Q: What does HSE06 give for Be2Si2As3P in Pm?
A: The energy of mixing ΔE_mix (reference states: BeSiP2 and BeSiAs2, both in space group Pmn21) is 2.456 meV atom⁻¹.